{"formula": "B₂MgO₆V₂", "sg": "Pnnm", "xc": "r2SCAN+U", "maximum local moment m_max [μ_B]": 2.24, "magnetization [T]": 0.00, "E(lowest non-FM order) − E(FM) [meV per magnetic atom]": -63}
{"formula": "Al₆C₆Cr₈Th₃Y", "sg": "Cm", "xc": "DFT (PBEsol)", "maximum local moment m_max [μ_B]": 0.63, "magnetization [T]": 0.00, "modulus of the electron spin polarization P(EF) [%]": 1}
{"formula": "Eu₂Se₅Y₂", "sg": "P2₁/c", "xc": "DFT (r2SCAN)", "remark": "the magnetic order is undecided", "maximum local moment m_max [μ_B]": 6.84, "magnetization [T]": 0.61, "modulus of the electron spin polarization P(EF) [%]": 99, "E(lowest non-FM order) − E(FM) [meV per magnetic atom]": 1}
{"formula": "Sc4MgSi2", "sg": "Cmcm", "xc": "DFT (r2SCAN)", "remark": "the magnetic order is undecided", "maximum local moment m_max [μ_B]": 0.22, "magnetization [T]": 0.00, "modulus of the electron spin polarization P(EF) [%]": 0.00, "E(lowest non-FM order) − E(FM) [meV per magnetic atom]": -1}
{"formula": "Fe₃Mn₄Mo", "sg": "Fmmm", "xc": "DFT (r2SCAN)", "maximum local moment m_max [μ_B]": 3.31, "magnetization [T]": 0.75, "modulus of the electron spin polarization P(EF) [%]": 28}
{"formula": "MgN₂V", "sg": "P2/c", "xc": "DFT (r2SCAN)", "maximum local moment m_max [μ_B]": 0.71, "magnetization [T]": 0.00, "E(lowest non-FM order) − E(FM) [meV per magnetic atom]": -24}
{"formula": "Cu₄LiMg₂₇O₃₂", "sg": "Pm3̄m", "xc": "r2SCAN+U+rVV10", "maximum local moment m_max [μ_B]": 0.87, "magnetization [T]": 0.10, "E(lowest non-FM order) − E(FM) [meV per magnetic atom]": 3.5}
{"formula": "As₄FeOY₄", "sg": "P2₁/m", "xc": "r2SCAN+rVV10", "maximum local moment m_max [μ_B]": 3.12, "magnetization [T]": 0.00, "modulus of the electron spin polarization P(EF) [%]": 0.00, "E(lowest non-FM order) − E(FM) [meV per magnetic atom]": -150}
{"formula": "Ge₄La₅Y", "sg": "Cc", "xc": "DFT (r2SCAN)", "remark": "the magnetic order is undecided", "maximum local moment m_max [μ_B]": 0.16, "magnetization [T]": 0.03, "modulus of the electron spin polarization P(EF) [%]": 12}
{"formula": "Y2BeSi2", "sg": "C2/m", "xc": "DFT (r2SCAN)", "maximum local moment m_max [μ_B]": 0.14, "magnetization [T]": 0.10, "modulus of the electron spin polarization P(EF) [%]": 13, "E(lowest non-FM order) − E(FM) [meV per magnetic atom]": 6}
{"formula": "Ba₆Hf₄O₁₈ReTc", "sg": "P2/m", "xc": "DFT (r2SCAN)", "maximum local moment m_max [μ_B]": 1.67, "magnetization [T]": 0.00, "E(lowest non-FM order) − E(FM) [meV per magnetic atom]": -52}
{"formula": "CrIn₂Te₆", "sg": "P2/m", "xc": "r2SCAN+rVV10", "maximum local moment m_max [μ_B]": 3.19, "magnetization [T]": 0.00, "modulus of the electron spin polarization P(EF) [%]": 0.00, "E(lowest non-FM order) − E(FM) [meV per magnetic atom]": -47}
{"formula": "La₃O₁₁Os₃", "sg": "Pn3̄", "xc": "DFT (r2SCAN)", "remark": "the magnetic order is undecided", "maximum local moment m_max [μ_B]": 0.66, "magnetization [T]": 0.06, "modulus of the electron spin polarization P(EF) [%]": 59, "E(lowest non-FM order) − E(FM) [meV per magnetic atom]": -14}
{"formula": "AgRuTaO5", "sg": "P21/c", "xc": "DFT (r2SCAN)", "maximum local moment m_max [μ_B]": 0.97, "magnetization [T]": 0.00, "E(lowest non-FM order) − E(FM) [meV per magnetic atom]": -140}
{"formula": "Sr3RhO5", "sg": "Immm", "xc": "DFT (r2SCAN)", "maximum local moment m_max [μ_B]": 0.40, "magnetization [T]": 0.00, "E(lowest non-FM order) − E(FM) [meV per magnetic atom]": -13}
{"formula": "TiV2O5", "sg": "Cc", "xc": "r2SCAN+U", "maximum local moment m_max [μ_B]": 1.51, "magnetization [T]": 0.00, "E(lowest non-FM order) − E(FM) [meV per magnetic atom]": -21}
{"formula": "FeGeY", "sg": "Cmcm", "xc": "DFT (r2SCAN)", "maximum local moment m_max [μ_B]": 2.69, "magnetization [T]": 0.00, "modulus of the electron spin polarization P(EF) [%]": 0.00, "E(lowest non-FM order) − E(FM) [meV per magnetic atom]": -41.8}
{"formula": "Ba₂LuO₅", "sg": "Pmmn", "xc": "DFT (r2SCAN)", "remark": "the magnetic order is undecided", "maximum local moment m_max [μ_B]": 0.31, "magnetization [T]": 0.09, "modulus of the electron spin polarization P(EF) [%]": 75, "E(lowest non-FM order) − E(FM) [meV per magnetic atom]": 0.0}
{"formula": "CGa₃Mn₃", "sg": "Pbcm", "xc": "DFT (PBEsol)", "maximum local moment m_max [μ_B]": 1.79, "magnetization [T]": 0.01, "modulus of the electron spin polarization P(EF) [%]": 70}
{"formula": "Cu₂O₅Ru", "sg": "C2/c", "xc": "DFT (r2SCAN)", "maximum local moment m_max [μ_B]": 0.92, "magnetization [T]": 0.00, "modulus of the electron spin polarization P(EF) [%]": 0.00, "E(lowest non-FM order) − E(FM) [meV per magnetic atom]": -72}
{"formula": "AlO₅RuV", "sg": "P2/c", "xc": "r2SCAN+U", "maximum local moment m_max [μ_B]": 1.26, "magnetization [T]": 0.00, "modulus of the electron spin polarization P(EF) [%]": 100}
{"formula": "Fe3PdN", "sg": "Pm-3m", "xc": "DFT (r2SCAN)", "maximum local moment m_max [μ_B]": 2.70, "magnetization [T]": 1.80, "modulus of the electron spin polarization P(EF) [%]": 80, "E(lowest non-FM order) − E(FM) [meV per magnetic atom]": 115}
{"formula": "CaMnO₆YZr", "sg": "Cc", "xc": "DFT (r2SCAN)", "maximum local moment m_max [μ_B]": 3.45, "magnetization [T]": 0.38, "E(lowest non-FM order) − E(FM) [meV per magnetic atom]": 24}
{"formula": "Ti2Co2NiCuInSn", "sg": "Pmm2", "xc": "DFT (PBEsol)", "maximum local moment m_max [μ_B]": 0.95, "magnetization [T]": 0.00, "modulus of the electron spin polarization P(EF) [%]": 0.00, "E(lowest non-FM order) − E(FM) [meV per magnetic atom]": -6}